Computed values

According to r2SCAN, KEu(SeO4)2 (P-1) has an energy of formation of -1.6 eV/atom. At the r2SCAN+rVV10 level, Au2UI8 (P-1) shows an energy of formation of -0.5 eV/atom. At the r2SCAN level, TaBaS3 (Pnma, no. 62) shows an energy of formation of -1.7 eV/atom. According to r2SCAN, Sc3InAl2 (P4/mmm) has an energy of formation of -0.5 eV/atom. According to r2SCAN, La2MgPd3Si4 (P-4m2) has an energy of formation of -0.8 eV/atom. At the r2SCAN level, Ir2Rh2Fe (Immm, no. 71) shows an energy of formation of -0.1 eV/atom. At the r2SCAN level, Ir3ThB2 (P6/mmm, no. 191) shows an energy of formation of -0.7 eV/atom. At the r2SCAN+rVV10 level, AgY2KSe4 (Cmcm, no. 63) shows an energy of formation of -1.7 eV/atom. At the r2SCAN level, CaMg5Se6 (C2/m) shows an energy of formation of -1.6 eV/atom. According to r2SCAN, K5Pb2F13 (C2/m) has an energy of formation of -2.7 eV/atom. At the r2SCAN level, Pd3Cu2Au7 (Fmmm) shows an energy of formation of -0.1 eV/atom. According to r2SCAN, Ag3Mg5 (I4/mcm, no. 140) has an energy of formation of -0.2 eV/atom. According to r2SCAN, Ti6Co3Ni (P21/m) has an energy of formation of -0.2 eV/atom. At the r2SCAN+rVV10 level, In3Na7Se8 (P-1, no. 2) shows an energy of formation of -1.1 eV/atom. According to r2SCAN+rVV10, UAcRb2S4 (P2/m, no. 10) has an energy of formation of -2.0 eV/atom. At the r2SCAN+rVV10 level, In3CdNa3Cl8 (R-3m, no. 166) shows an energy of formation of -1.5 eV/atom.